Computed values

DFT (r2SCAN) run on HfSi2 [P21/m] finished: θ_D^el = 456.3 K
DFT (r2SCAN) run on ZnPt4Ca2Si3 [P-4m2, no. 115], gallium at the platinum position (Ga_Pt) (site 2 of 3), 1 out of 16 (remark: doubtful) finished: substitution energy = 1.21 eV
DFT-PBEsol run on MgZr4Cu [P4/mmm], Au substituting for Mg, 1 in 4 finished: substitution energy = -1.15 eV
PET-MAD-S 1.6 (machine-learned potential) run on wurtz-stannite GaCd2AgSe4 [Pmn21, no. 31], neutral selenium vacancy (V_Se) (site 2 of 3), relative to the pure elements, supercell of 32 atoms finished: ΔE_f = 2.66 eV
vdW-DF3-opt2 run on Fe2YLaCGe2 [Cm, no. 8] finished: V/N = 16.9 Å^3/atom
HISS run on MnBaP2Se8 [P-3, no. 147] (remark: doubtful: the gap is so narrow that the bands may be crossed or inverted) finished: computed bandgap energy = 0.10 eV
BEEF-vdW run on VOF3, neutral oxygen vacancy (Vac_O) in a sheet, periodic cell with 40 atoms (remark: doubtful) finished: ionization potential = 7.13 eV
DFT (r2SCAN) run on CuAgNa4P2 [C2/m, no. 12] finished: cell parameter a = 7.037 angstrom, length of lattice vector b = 8.611 angstrom, unit cell dimension c = 5.367 angstrom
HSE12 run on AlCu2Ba [R-3m, no. 166], (10-10) slab, thickness t = 12.3 Å (remark: doubtful: it includes the strain energy of another functional's geometry) finished: surface energy γ = 1.00 J/m^2
HSE12s run on AlCuCr [P4/nmm, no. 129], (001) slab, thickness t = 8.4 Å (remark: doubtful: it includes the strain energy of another functional's geometry) finished: surface energy γ = 1.64 J/m^2
DFT-PBEsol run on AlCu2Ni [R3m, no. 160], (11-20) slab, thickness t = 3.9 Å finished: DOS within ~0.2 eV of E_F = 0.846 states/eV per atom
SOGGA run on Ni2PtFe9 [P4/mmm, no. 123], aluminum at the iron position (Al_Fe) (next to 8 Fe), 1 out of 18 finished: DOS within ~0.4 eV of E_F = 1.294 states/eV per atom, spin polarization P close to the Fermi level = -7.55 %, maximum site-projected spin moment = 2.565 μ_B